crystal	case	theory	remark	Gibbs free energy of the products relative to the reactants at 100 °C and 1 bar [kJ/mol]
gas-phase reaction HfCpCl3 + SiH3OSiOSiH3 → Hf(SiCl(OSiH3)2)CpCl2	second reactant: a molecular model of a twofold Si, which is a silylene; surface modeled: silica	ωB97M-V//ωB97X-D3(BJ)	not checked against measurements	12.3